Computed values

Formula	Space group	Functional	Result
ZnNiSnO(PO4)2	No. 62	r2SCAN+U	valence-band effective DOS at 300 K 2.4e+20 per cm³; energy separation to the next valence band of the same spin 0.00 eV; splitting between the highest spin-up and highest spin-down valence states 0.56 eV
Ca3Pd2Au7	No. 166	r²SCAN	imaginary part of the interband dielectric function at 0.5 eV 108; imaginary part of the interband dielectric function at 0.75 eV 48; imaginary part of the interband dielectric function at 1 eV 30; imaginary part of the interband dielectric function at 1.25 eV 18; imaginary part of the interband dielectric function at 1.5 eV 15; imaginary part of the interband dielectric function at 2 eV 11
CsScV2O7	No. 5	r2SCAN shifted to the HSE06 gap	refractive index at 14° from [001] at a wavelength of 589 nm 1.76; b-axis refractive index at 589 nm 1.86; refractive index at 589 nm in a direction 11° from the a axis 1.92
Ra2SeS	R-3m	r2SCAN+rVV10	Se 4p orbital occupancy per atom 5.5; centre of gravity of the occupied Se 4p states with respect to the top of the valence band -0.56 eV; S 3p orbital occupancy per atom 5.5; centre of gravity of the occupied S 3p states with respect to the top of the valence band -0.79 eV
YNi5Si2	No. 71	r²SCAN	minimum Ni–Si interatomic distance 2.21 Å; minimum Y–Si interatomic distance 2.91 Å
ScCuAg	No. 123	r²SCAN	⟨ε2^inter⟩ (800–2500 nm) 15
Zn7Ga3	P-1	r²SCAN	spectral width of the hyperbolic regime 0.00 eV; ⟨ε2^inter⟩ (800–2500 nm) 60
Ca2Cu3AuAl4	No. 115	r²SCAN	electronic density of states N(EF) with SO coupling 0.44 per eV per atom
Rb2PbPuS4	No. 10	r2SCAN+rVV10	electron effective mass for density of states calculations 6.5 m0; electron effective density of states (Nc) at 300 K 4.1e+20 per cm³; energy difference from the first conduction band to the next with the same spin 0.07 eV; effective hole mass 0.99 m0; hole density-of-states effective mass 1.2 m0; valence-band effective DOS at 300 K 3.1e+19 per cm³
MnPdPt2	No. 123	r²SCAN	CIELAB lightness L* 81; CIELAB a* 0.00; b* (CIELAB color) -3; metric chroma C*ab 3
ordered Hg0.75Cd0.25F2	No. 221	HSE	calculated energy gap 3.3 eV
Sc2Mn3Ge	No. 40	r²SCAN	Sc 3d orbital occupancy per atom 1.9; barycentre of the filled part of the Sc 3d band referenced to the Fermi energy -1.63 eV; Mn 3d orbital occupancy per atom 5.6; barycentre of the filled part of the Mn 3d band referenced to the Fermi energy -2.86 eV; Ge 4s orbital occupancy per atom 1.5; barycentre of the filled part of the Ge 4s band referenced to the Fermi energy -9.32 eV
Mn3CoRu2As3	No. 38	r²SCAN	EFG Vzz (Co) -1.86 ×10²¹ V/m²; cobalt electric field gradient (EFG) asymmetry parameter 0.09; magnitude of the Co quadrupole coupling constant 18.9 MHz; highest nuclear quadrupole resonance frequency of cobalt 4.05 MHz; EFG Vzz (Ru) 0.91 ×10²¹ V/m²; ruthenium electric field gradient (EFG) asymmetry parameter 0.12
Co8Zn	I4/mmm	r²SCAN	bulk modulus B0 197 GPa
KInZrF6	P-31c	r²SCAN	effective mass of conduction electrons within the a–b plane 2.1 m0; electron effective mass along the c axis 0.42 m0
Ca8Cu3In4N5	No. 71	HSE	calculated energy gap 0.0 eV
YPd2Sb2	No. 129	r²SCAN	imaginary part of the interband dielectric function at 0.5 eV 62; imaginary part of the interband dielectric function at 0.75 eV 39; imaginary part of the interband dielectric function at 1 eV 24; imaginary part of the interband dielectric function at 1.25 eV 26; imaginary part of the interband dielectric function at 1.5 eV 19; imaginary part of the interband dielectric function at 2 eV 20
Ba3AgNb2O9	No. 12	r²SCAN	energy separation to the next valence band of the same spin 0.12 eV
NaTiNbSe4	Cm	r²SCAN	g(EF) 0.24 per eV per atom
Th3In5	No. 63	r²SCAN	bulk modulus B0 78 GPa
Ti2GeO6	No. 136	r²SCAN	hole effective mass in the ab plane 1.6 m0; hole effective mass along c 2.3 m0
Ti6AlAs2	No. 189	r²SCAN	As 4p orbital occupancy per atom 3.9; barycentre of the filled part of the As 4p band referenced to the Fermi energy -4.03 eV
NbCoRhIn	No. 216	r²SCAN	In 5s orbital occupancy per atom 1.1; barycentre of the filled part of the In 5s band referenced to the Fermi energy -7.01 eV; In 5p orbital occupancy per atom 2.5; barycentre of the filled part of the In 5p band referenced to the Fermi energy -3.46 eV
TaPdCu	P-6m2	r²SCAN	magnitude of the Pd quadrupole coupling constant 34.7 MHz; highest nuclear quadrupole resonance frequency of palladium 10.4 MHz; EFG Vzz (Cu) 4.34 ×10²¹ V/m²; copper electric field gradient (EFG) asymmetry parameter 0.00; magnitude of the Cu quadrupole coupling constant 23.1 MHz; highest nuclear quadrupole resonance frequency of copper 11.6 MHz